First-principles data

F diffusion along the Σ11 (113)[1-10] symmetric tilt grain boundary in bcc Mo | r²SCAN (remark: this method missed its lab check) | activation energy for migration of interstitial F along [1-10]: 0.35 eV | activation energy for migration of interstitial F along [33-2]: 2.65 eV